First-principles data

* ordered Hf0.5Ti0.5PtSe4 (C2): rVV10 mean spacing of the layers 6.102 Å
* BaZrPd2Sb2 (P-3m1), (11-20) face, 9.1 Å slab: optPBE-vdW work function 3.74 eV
* chalcopyrite CuGaTe2 (I-42d), substitutional As on the Ga site, 1 of 8 replaced: DFT-LDA (remark: doubtful: it includes the strain energy of another functional's geometry) substitution energy 1.75 eV
* VSn (P6/mmm), (10-10) face, 12.5 Å slab: DFT (PBEsol) surface energy 1.53 J/m²
* La3AlN (R-3m): HSE06 hybrid DFT density of states within about 0.4 eV of the Fermi level 0.390 states/eV per atom
* LaRuNiAs2 (P4/nmm), (100) face, 6.4 Å slab: BEEF-vdW density of states within about 0.2 eV of the Fermi level 0.767 states/eV per atom
* AcZnAsO (P4/nmm), (101) face, 3.8 Å slab: HSE06 hybrid DFT calculated smallest direct gap 2.189 eV
* CrIr (P4/mmm), (110) face, 5.6 Å slab: DFT (PBEsol) (remark: doubtful: the cells may be in different spin or electronic states, so their differences needn't come from the stated change) net moment 0.48 μB per atom
* Zr2GaN (P63/mmc), neutral Ga self-interstitial, pure-element reservoirs, 32-atom supercell: HSE06 hybrid DFT (remark: doubtful: it includes the strain energy of another functional's geometry) defect formation energy 0.15 eV
* elpasolite-type Cs2NaAlF6: r2SCAN meta-GGA calculated band gap 8.00 eV
* MgAu6In (P-6m2), neutral In self-interstitial, 24-atom supercell: DFT (PBEsol) density of states within about 0.4 eV of the Fermi level 0.253 states/eV per atom
* ordered In0.6Al0.4P (Cm), (010) face, 8.1 Å slab: PET-MAD-S 1.6 (machine-learned potential) surface energy 0.80 J/m²
* ScZrS (P4/nmm), (100) surface, 3.6 Å film: DFT (PBEsol) density of states within about 0.2 eV of the Fermi level 1.028 states/eV per atom
* ScPb (Pnma): HSE06 hybrid DFT density of states within about 0.4 eV of the Fermi level 0.518 states/eV per atom
* Cu2SiTe3 (Cm), neutral Si on the Te site (next to 2 Cu and 2 Si), 30-atom supercell: r2SCAN+SOC density of states within about 0.4 eV of the Fermi level 0.271 states/eV per atom
* K2BC3N3 (Fdd2), (010) face, 10.0 Å slab: HSE06 hybrid DFT calculated band gap 3.16 eV
* ordered TlO3Br0.5Cl0.5 (R3m): r2SCAN meta-GGA mean electron mass 0.92 electron masses
* ordered Mg0.2Hg0.4Zn0.4Se (I-4m2), (100) face, 8.3 Å slab: DFT (PBEsol) electron affinity 4.38 eV
* Mg3Hg2ZnTe6 (P3m1), substitutional As on the Te site (next to 4 Hg), 1 of 18 replaced: r2SCAN meta-GGA (remark: doubtful: the moment doesn't fit the electron count, so bands are partly filled on this k-mesh) calculated widest gap near the Fermi level 0.481 eV, calculated gap between filled and empty levels 0.000 eV
* KCl2 (C2/m), (001) face, 8.8 Å slab: r2SCAN meta-GGA ionization potential 7.38 eV
* TiMo2 (P-3m1): EAM (force field) (remark: without LO-TO splitting) top optical phonon 279 cm⁻¹
* Fe2Sb3 (R-3c), (10-11) face, 7.8 Å slab: DFT (PBEsol) surface energy 1.33 J/m²
* ordered Hf1.5Zr0.5CSn (P3m1), (11-20) face, 6.6 Å slab: DFT (PBEsol) density of states within about 0.2 eV of the Fermi level 0.663 states/eV per atom
* ordered K0.5Na0.5MgBi (P4mm), neutral Mg vacancy, 24-atom supercell: r2SCAN meta-GGA (remark: doubtful: the moment doesn't fit the electron count, so bands are partly filled on this k-mesh) net spin moment of the cell 0.667 μB, largest spin moment on one atom 0.151 μB